Simulation summary

gas-phase DEA channel WO(OH) + e⁻ → WO + OH⁻ / PBE0-D3(BJ)//ωB97X-D3(BJ) (remark: not checked against measurements; a ground state's spin is unsure) / 0 K thermochemical threshold energy: 3.41 eV
gas-phase ion-pair formation e⁻ + GaMe(OtBu) → GaMe⁺ + OtBu⁻ + e⁻ / r2SCAN-D4//ωB97X-D3(BJ) (remark: not checked against measurements) / 0 K thermochemical threshold energy: 8.48 eV
the gas-phase dissociative ionization e⁻ + SeCl(NHMe) → Se(NHMe) + Cl⁺ + 2 e⁻ / CCSD(T)//ωB97X-D3(BJ) (remark: not checked against measurements) / 0 K thermochemical threshold energy: 15.46 eV
gas-phase dissociative ionization e⁻ + InMeF(dmp) → InF(dmp) + CH3⁺ + 2 e⁻, dmp: 3-dimethylaminopropyl / B2GP-PLYP-D3(BJ)//ωB97X-D3(BJ) (remark: not checked against measurements) / 0 K thermochemical threshold energy: 12.48 eV
the gas-phase dissociative electron attachment e⁻ + MoO2F2 → MoO2F⁻ + F / B2GP-PLYP-D3(BJ)//ωB97X-D3(BJ) (remark: not checked against measurements) / 0 K thermochemical threshold energy: 3.54 eV
gas-phase dissociative electron attachment e⁻ + Ga(NEt2)2 → Ga(NEt2) + NEt2⁻ / r2SCAN-D4//ωB97X-D3(BJ) (remark: not checked against measurements) / 0 K thermochemical threshold energy: 0.42 eV
the gas-phase ion-pair formation e⁻ + Ge(OH)2 → Ge(OH)⁺ + OH⁻ + e⁻ / ωB97M-V//ωB97X-D3(BJ) (remark: not checked against measurements) / 0 K thermochemical threshold energy: 9.58 eV
electron-attachment-induced cleavage of vapor-phase ReO2 into neutral ReO and the atomic oxygen anion / B2GP-PLYP-D3(BJ)//ωB97X-D3(BJ) (remark: not checked against measurements; a ground state's spin is unsure; lacks the spin-orbit correction) / 0 K thermochemical threshold energy: 5.61 eV
reaction ZrF4(g) + e⁻ → ZrF3⁺(g) + F⁻(g) + e⁻ / PBE0-D3(BJ)//ωB97X-D3(BJ) (remark: not checked against measurements) / 0 K thermochemical threshold energy: 11.27 eV
gas-phase dissociative electron attachment e⁻ + Mo(NtBu)H → Mo(NtBu) + H⁻ / r2SCAN-D4//ωB97X-D3(BJ) (remark: not checked against measurements; a ground state's spin is unsure) / 0 K thermochemical threshold energy: 2.69 eV
reaction SiF2ClBr(g) + e⁻ → SiF2Cl⁺(g) + Br⁻(g) + e⁻ / ωB97M-V//ωB97X-D3(BJ) (remark: not checked against measurements) / 0 K thermochemical threshold energy: 9.36 eV
gas-phase electron–TaO2F collision process yielding the TaO2⁺ fragment ion, a neutral F atom and 2 free electrons / ωB97M-V//ωB97X-D3(BJ) (remark: not checked against measurements) / 0 K thermochemical threshold energy: 14.65 eV
gas-phase dissociative electron attachment e⁻ + Cu(OH)(Me-amd) → Cu(OH) + Me-amd⁻, Me-amd: N,N'-dimethylacetamidinato / B2GP-PLYP-D3(BJ)//ωB97X-D3(BJ) (remark: not checked against measurements) / 0 K thermochemical threshold energy: 0.46 eV
the gas-phase dissociative electron attachment e⁻ + Si(OH)(OEt) → Si(OH)⁻ + OEt / PBE0-D3(BJ)//ωB97X-D3(BJ) (remark: not checked against measurements; a structure keeps a stray imaginary mode) / 0 K thermochemical threshold energy: 4.03 eV
electron-attachment-induced cleavage of vapor-phase PCl4 into neutral PCl3 and the atomic chlorine anion / B2GP-PLYP-D3(BJ)//ωB97X-D3(BJ) (remark: not checked against measurements) / 0 K thermochemical threshold energy: -2.59 eV
electron-attachment-induced cleavage of vapor-phase AsHI into neutral AsH and the atomic iodine anion / r2SCAN-D4//ωB97X-D3(BJ) (remark: not checked against measurements) / 0 K thermochemical threshold energy: -0.85 eV
gas-phase dissociative electron attachment e⁻ + MgCp(SH) → Mg(SH) + Cp⁻ / ωB97M-V//ωB97X-D3(BJ) (remark: not checked against measurements) / 0 K thermochemical threshold energy: 1.84 eV
electron-attachment-induced cleavage of vapor-phase CaH2 into neutral CaH and the atomic hydrogen anion / B2GP-PLYP-D3(BJ)//ωB97X-D3(BJ) (remark: not checked against measurements) / 0 K thermochemical threshold energy: 1.89 eV
gas-phase dissociative ionization e⁻ + ZnMe(OPh) → ZnMe⁺ + OPh + 2 e⁻ / PBE0-D3(BJ)//ωB97X-D3(BJ) (remark: not checked against measurements) / 0 K thermochemical threshold energy: 10.34 eV
gas-phase dissociative ionization e⁻ + RuEt(CO) → RuEt⁺ (rearranged) + CO + 2 e⁻ / ωB97M-V//ωB97X-D3(BJ) (remark: not checked against measurements; unsure, as CCSD(T) disagrees) / 0 K thermochemical threshold energy: 8.71 eV
gas-phase dissociative electron attachment e⁻ + RhMe2 → RhMe + CH3⁻ / PBE0-D3(BJ)//ωB97X-D3(BJ) (remark: not checked against measurements; a ground state's spin is unsure) / 0 K thermochemical threshold energy: 2.39 eV
EI fragmentation Rh(SiH3)(CO)3 + e⁻ → [SiH3]⁺ + Rh(CO)3 + 2e⁻ (gas phase) / r2SCAN-D4//ωB97X-D3(BJ) (remark: not checked against measurements) / 0 K thermochemical threshold energy: 11.05 eV
the gas-phase dissociative electron attachment e⁻ + TiMeF → TiMe + F⁻ / r2SCAN-D4//ωB97X-D3(BJ) (remark: not checked against measurements) / 0 K thermochemical threshold energy: 3.11 eV
the gas-phase dissociative ionization e⁻ + MnO3Cl → MnO3 + Cl⁺ + 2 e⁻ / ωB97M-V//ωB97X-D3(BJ) (remark: not checked against measurements; unsure, as CCSD(T) disagrees; the double hybrid and the other functionals disagree) / 0 K thermochemical threshold energy: 15.10 eV